Compound, Space group, System, Method, Remark, Result
baddeleyite-type HfO2, -, "tungsten interstitial defect, charge +3, spin 1/2, about C1 symmetry, nucleus: W with 7 O at 2.03 to 2.28 Å and 1 Hf at 2.52 Å, part of the defect and with the most spin", r2SCAN on HSE06 geometries, "transition-metal guests' couplings missed their lab check; the orbital term is left out, and may be large; the isotropic part lacks core polarization; in a test radical the isotropic part was over 25% off the all-electron value", dipolar hyperfine constant T(¹⁸³W) (A∥ = A_iso + 2T) 24.3 MHz
surface reaction Al(CH3CH(CH2)CH3)3Cl(ads) + Ir(CO)3(ads) → Al(CH3CH(CH2)CH3)2Cl(ads) + Ir(CH3CH(CH2)CH3)(CO)3(ads) on IrAl(110) with Al/Ir termination, -, -, RPBE//rev-vdW-DF2, this method puts whole depositions too far uphill; a bond is so stretched that an adsorbate may be little more than its pieces; an adsorbate has partly split, ΔE_rxn (species adsorbed separately) -0.70 eV
zinc-blende InP, "F-43m, no. 216", "diffusion of the B_{In}-V_{In} complex, path: the lowest for long-range travel, charge -3", HSE06, the same calculation in r2SCAN missed its lab check, "activation volume for migration (positive when the barrier increases with pressure) 18.2 Å³; minimum ∂E_m/∂ε_biax over orientations, (001) plane, tensile strain positive -95 meV/%; strain derivative of the migration barrier for biaxial strain in the (001) plane (tensile positive), maximum over orientations -48 meV/%; minimum strain derivative of the migration barrier over orientations, uniaxial stress along [110] (tensile strain positive) -76 meV/%; max. dE_m/dε over orientations (uniaxial stress ∥ [110], tensile ε > 0) 20 meV/%"
isolated neutral Xe–Ir atom pair, -, "head-on approach along the lowest potential curve found, at the stated c.m. energy", scalar-relativistic ωB97M-V, not checked against measurements, classical turning point at 300 eV 1.026 Å; classical turning point at 1000 eV 0.768 Å; classical turning point at 3000 eV 0.565 Å
two-monolayer pseudomorphic Co film on Cu(100), -, -, PBEsol, the added element's arrangement is assumed, d-band centre of top-layer Co with respect to E_F -1.38 eV
an isolated pair of neutral Fe and Te atoms, -, "lowest electronic state found, classical scattering by the repulsive part of the potential, by centre-of-mass energy", scalar-relativistic CCSD(T), "not checked against measurements; less sure, as one determinant describes the pair poorly", cross section for momentum transfer at an energy of 100 eV 4.48 Å²; cross section for momentum transfer at an energy of 300 eV 2.82 Å²; cross section for momentum transfer at an energy of 1000 eV 1.50 Å²; cross section for momentum transfer at an energy of 3000 eV 0.792 Å²
gadolinium-doped wurtzite AlN (33.3% of cation sites), -, "(0001) film, -1% biaxial strain, Al32Gd16N48 SQS cell, homogeneous polarization switching via the h-BN-like structure", LDA, the same calculation in r2SCAN+rVV10 missed its lab check; real films switch at far lower fields, forward intrinsic coercive field (maximum-slope estimate from the switching path) 36.2 MV/cm; intrinsic E_c from the steepest slope of the path (backward) 36.2 MV/cm
SrTiO3 in its perovskite form, -, "epitaxial (001) film fully strained on CaRuO3, I4cm phase", LDA, not checked against measurements, strain energy E_strain relative to the zero-stress cell 42.7 meV per formula unit; mean of the two in-plane principal stresses (tension taken as positive) -6.4 GPa; applied biaxial strain (positive for tension) -2.11 %
GaAs, "F-43m, no. 216", "ordered alloy with C on 1 of 8 Ga sites, cell formula Ga7CAs8, SG F-43m, charge 0, tensile axis [111], other σ_ij = 0", r²SCAN, "run without spin, though a magnetic state lies lower at the highest stress", true stress at 10.6% elongation 7.78 GPa; true stress at 11.2% elongation 7.90 GPa
"SiBr4/monolayer MoS2, freestanding", -, "molecular adsorbate, areal density 0.72 nm⁻²", r2SCAN+rVV10, not checked against measurements, "adsorption energy, negative when adsorption is favourable -0.45 eV"
hydrolytic Si–O cleavage facilitated by aqueous F⁻ in a Si(OSiH3)2F-OSiH3 cluster representing SiO2, -, "explicit solvation by 3 further H2O, 1 mol dm⁻³ etchant, by an associative mechanism", ωB97M-V/C-PCM//B3LYP-D4, this method missed its lab check, "G_rel of the reactant complex (RC) at 25 °C, with the infinitely separated reactants set to zero 28.3 kJ/mol; ΔG_TS1 relative to the sum of the isolated reactants (Si–O bond making, T = 25 °C) 48.4 kJ/mol; ΔG(INT1, adduct) at 25 °C relative to separated reactants 35.8 kJ/mol; free energy of the second transition state (2 hydrogen transfers) with respect to the isolated reactants at 25 °C 46.0 kJ/mol; ΔG of the second intermediate vs. separated reactants (adduct, 25 °C) 34.2 kJ/mol; G_rel of the 3rd TS (Si–O bond scission with H transfer, T = 25 °C, zero at isolated reactants) 43.3 kJ/mol"
gas-phase reaction Ti(NEtMe)(OMe)3 → Ti(NEtMe)(OMe)2 + OMe, -, -, CCSD(T)//PBE0-D3(BJ), not checked against measurements, bond strength as the dissociation enthalpy at T = 298 K 408.1 kJ/mol
a-InGaZnO4 cooled at a rate of 270 × 10¹² K/s, -, "O atom (bonded to 3 In and 1 Zn at 1.89 to 2.32 Å), melt-quench model no. 4, without defects", r²SCAN, such values missed their lab check; a learned potential made the glass, ¹⁷O NMR quadrupolar coupling parameter C_Q 2.63 MHz; electric-field-gradient (EFG) asymmetry η 0.85
H migration (inward) at Al3Ta(110) (Al termination), -, "1.4 H atoms per nm², from the lowest-energy adsorption site to the lowest-energy subsurface site at depth ≤ 2.15 Å", rev-vdW-DF2, not checked against measurements, overall barrier height excluding zero-point energy 0.66 eV; zero-point energy (ZPE) contribution to the activation barrier 0.04 eV; frequency prefactor evaluated at 300 °C 7.3e+12 s⁻¹
gaseous Mo(CO)3(PMe3), -, name: tricarbonyl(trimethylphosphine)molybdenum, PBE0-D3(BJ)//ωB97X-D3(BJ), not checked against measurements, first vertical ionization energy 7.40 eV; first adiabatic ionization energy 7.02 eV; VEA 0.91 eV; adiabatic EA 1.03 eV; VDE of the anion 1.15 eV
zinc-blende SiGe, -, "boron on the germanium site, ordered alloy, ground-state structure in each charge state", DD-r2SCAN, not checked against measurements, "relaxation volume for q = -1, E_F at the VBM -21.7 Å³; ΔV_rel (q = -1, E_F = E_C) -19.0 Å³; sensitivity of the defect formation energy to biaxial tensile strain in the (001) plane, charge state -1, electron chemical potential at the VBM 152 meV/%; strain derivative of the defect formation energy under uniaxial tension along [110], charge state -1, Fermi level at the VBM 73 meV/%"
pristine TiN(100), -, "RuO4 adsorbed on a full inhibitor layer of trichloro(propyl)silane (bound by Si(nPr)Cl3 → SiC3H7Cl2* + Cl*; 1.7 per nm²), at a gas pressure of 10 Pa, in a 1.78 nm² simulation cell", transition-state theory on r2SCAN+rVV10, not checked against measurements; its electronic state is in doubt; with estimated vibrations, "base-10 logarithm of the equilibrium fractional coverage of the intact adsorbate at 250 °C, without reactions 0.0"
wurtzite Al0.75Sc0.25N with Y on 16.7% of the cation sites, -, "(0001) film at -3% biaxial strain, one quasi-random Al28Sc12Y8N48 cell", r2SCAN+rVV10, -, average Bader charge of Al 2.49 e; average Bader charge of Y 1.95 e; average Bader charge of Sc 1.87 e; average Bader charge of N -2.24 e
otherwise H-covered Si(001)-2×1, -, "band of the bend of SiH bonded to Cl and two Si (the higher in wavenumber of 2 such; one mode per cell) at the reacting site before the step Cl* + H* → HCl(g) (with both atoms from the first of two neighbouring top atoms that aren't dimerised (SiH-Cl and GeH-H); each site atom also has an outer H), 2.4 nm² cell", PBEsol, "not checked against measurements; rough, from few k-points", in-plane IR intensity per cell (x + y) 2.7 km/mol
the gas-phase reaction Ni(CO)3(thf) → Ni(CO)3 + THF, -, thf: tetrahydrofuran, a collision-limit estimate on PBE0-D3(BJ), not checked against measurements; at the collision or kT/h limit, log10 of the upper limit to the high-pressure-limit rate constant (s⁻¹) at 200 °C 13.0; log10 of the upper limit to the high-pressure-limit rate constant (s⁻¹) at 300 °C 13.1; log10 of the upper limit to the high-pressure-limit rate constant (s⁻¹) at 400 °C 13.1
an isolated pair of neutral Li and Ne atoms, -, "lowest electronic state found, relative to the separate atoms", scalar-relativistic LDA, not checked against measurements, interatomic potential at 0.25 Å 482.0 eV; interatomic potential at 0.3 Å 324.8 eV; interatomic potential at 0.35 Å 231.2 eV; interatomic potential at 0.4 Å 173.2 eV; interatomic potential at 0.45 Å 135.6 eV; interatomic potential at 0.5 Å 109.0 eV
the gas-phase dissociation Si2H5Cl → Si2H5 + Cl, -, parent molecule: chlorodisilane, r2SCAN-D4//ωB97X-D3(BJ), not checked against measurements, dissociation energy at 0 K 4.40 eV
bare (0001)-oriented cobalt surface, -, "C atom (bonded to H and 2 C, and to 2 Co of the surface) of intact adsorbed acetylacetone (enol), adsorption density 1.19 nm⁻²", RPBE ΔSCF on r2SCAN+rVV10 geometries, "its lab check passed, but had no case like this", C 1s core-level binding energy relative to E_F (calibrated against one experimental peak) 284.52 eV
gaseous SiF3(NiPr2), -, -, PBE0-D3(BJ), -, molecular dipole moment 3.24 D; ε_HOMO -7.07 eV; calculated HOMO-LUMO separation 6.77 eV; E_ZPVE 540.0 kJ/mol; standard entropy S° at 298 K 481 J/(mol K); harmonic IR peak position of the most intense band 945 1/cm